Computed values

Crystal & Space group & Case & Method & Electron affinity χ [eV] \\
\hline
Cd5S2SeTe2 & Cm & (010) surface, 4.3 Å film & DFT-PBEsol & 3.6 \\
RbScS2 & R-3m & (11-20) surface, 5.7 Å film & hybrid DFT (HSE06) & 2.1 \\
MgAg2SiS4 & I-42m & (100) surface, 11.0 Å film & DFT-PBEsol & 4.8 \\
RbBS$_{3}$(0 0 1) & P2$_{1}$/c, no. 14 & t$_{film}$ = 8.4 Å & hybrid DFT (HSE06) & 1.9 \\
magnesium zinc oxide MgZn$_{2}$O$_{3}$ & P-3m1, no. 164 & (10-10) slab, t$_{film}$ = 10.4 Å & HSE12 & 4.5 \\
InAl$_{2}$BAs$_{4}$(11-20) & R3m, no. 160 & t$_{film}$ = 3.9 Å & HSE12 & 3.4 \\
lithium silver carbide LiAgC$_{2}$ & P-6m2, no. 187 & (11-20) slab, t$_{film}$ = 7.5 Å & DFT-PBEsol & 5.8 \\
Mg$_{2}$Zn$_{3}$SSe$_{4}$(11-20) & R3m, no. 160 & t$_{film}$ = 8.0 Å & DFT (LDA) & 3.6 \\